Computed values

## Ba3NSe (space group Cmcm)
DFT-r2SCAN results
theoretical density: 4.81 g cm⁻³
cohesive energy per atom: 3.84 eV atom⁻¹
electronic DOS g(EF): 0.219 per eV per atom

## magnesium cadmium zinc oxide (Mg9CdZn10O20) (space group Pm, monoclinic)
r2SCAN+rVV10 results
volume per atom: 11.9 Å³ per atom

## platinum copper beryllium germanide (Pt2Cu3Be12Ge) (space group Imm2, orthorhombic)
DFT-r2SCAN results
bulk modulus K: 157 GPa

## palladium titanium fluoride (PdTiF6) (space group R-3, rhombohedral)
DFT-r2SCAN results
net magnetic moment μ: 0.00 μB per atom

## ReN2H (space group R3m, rhombohedral)
r2SCAN+rVV10 results
volume per atom: 8.8 Å³ per atom

## Mo2Pd (space group C2/m)
DFT-r2SCAN results
volume per atom: 15.4 Å³ per atom

## lanthanum silicide (La2Si3) (space group Imm2, orthorhombic), (114) surface
DFT-r2SCAN results
surface energy per unit area: 0.83 J m⁻²

## BaCaLa6Cu4N8 (space group Amm2, orthorhombic)
DFT-r2SCAN results
ΔHf: -1.05 eV atom⁻¹

## BaTi5O11 (barium pentatitanate) (space group P21/c, monoclinic)
DFT-r2SCAN results
elastic shear modulus: 71 GPa
E: 183 GPa

## CuPS3 (space group P42/mnm, tetragonal), point defect Si_P
r2SCAN+rVV10, against HSE06's band edges results
depth of the impurity acceptor level above the top of the valence band: 0.24 eV
deepest defect energy level (above the VBM or below the CBM, whichever is closer): 0.24 eV

## intermetallic MgTiPd2 (space group Fm-3m, cubic)
DFT-r2SCAN results
ΔHf: -0.61 eV atom⁻¹

## Bi2WO6 (bismuth tungstate) (space group Pca21, orthorhombic), (131) surface
DFT-r2SCAN results
remark: may be polar
surface energy per unit area: 1.08 J m⁻²

## Li3Pr4ScMo8O32 (space group C2)
r2SCANh results
remark: 4f moments left out; the magnetic order is undecided
net magnetic moment μ: 0.04 μB per atom

## Sr2MgF6 (space group I4/mmm)
DFT-HSE06 results
calculated VBM–CBM gap: 8.99 eV

## rubidium lutetium scandium oxide (Rb2LuScO4) (space group Pmma, orthorhombic)
r2SCAN+rVV10 results
calculated VBM–CBM gap: 3.82 eV

## ScIn(NH2)S2Cl (space group P21/m), (001) surface
r2SCAN+rVV10 results
IE (semilocal DFT): 6.50 eV
electron affinity (semilocal DFT): 4.62 eV